First-principles data

Crystal; Symmetry; Functional; Highest vibration at Γ, without the longitudinal shift, in HSE06 [cm⁻¹]
SrZrAs2; R-3m; HSE06; 213